Computed values

Formula & Symmetry & Case & observed & Functional & Remark & Formation energy from the elements [eV per atom] \\
\hline
B1 yttrium mononitride & - & - & formation enthalpy -71.5 kcal/mol (fcc, 298 K) & RPA@r2SCAN & - & -1.93 \\
In3P2As & I-4m2 & - & - & LDA & doubtful: it includes the strain energy of another functional's geometry & -0.21 \\
CHf4 & Pm-3m & - & - & HSE06 & doubtful: it includes the strain energy of another functional's geometry & -0.28 \\
Al2Co3Fe & P4/mmm & - & - & r2SCAN & doubtful: it includes the strain energy of another functional's geometry & -0.45 \\
Co2HfSiGe & I4mm & 1 + 1 superlattice & - & MACE-MPA-0 (machine-learned potential) & - & -0.59 \\
CuIrNbRu & Pmmm & - & - & mBEEF & doubtful: it includes the strain energy of another functional's geometry & -0.25 \\
CoMo2Rh & I4/mmm & - & - & PBEsol & - & -0.08 \\
In4PbSnSr2Zn2 & P4mm & 1:1 superlattice & - & LDA & doubtful: it includes the strain energy of another functional's geometry & -0.32 \\
C2HfN2TaTi2 & C2/m & 2:2 superlattice & - & HSE06 & doubtful: it includes the strain energy of another functional's geometry & -1.31 \\
AlZr2 & Cmcm & - & - & HSE06 & - & -0.32 \\
FeHf4Ir2Mn & P4/mmm & 1:1 superlattice & - & SevenNet-0 (machine-learned potential) & - & -0.68 \\
AgAuBaCuPt2 & Cccm & 1:1 superlattice & - & PET-OMAD-S (machine-learned potential) & - & -0.29 \\
K2Na2PoTe & P4mm & 1 + 1 superlattice & - & PBEsol & - & -0.91 \\
HNbS2 & - & nanosheet & - & r2SCAN+rVV10 & doubtful: it includes the strain energy of another functional's geometry & -0.94 \\
Fe2KSe2 & I4/mmm & - & - & SOGGA & doubtful: it includes the strain energy of another functional's geometry & -0.46 \\
Ta4Al3Si3 & P2/c & 2 + 2 superlattice & - & r2SCAN & - & -0.29 \\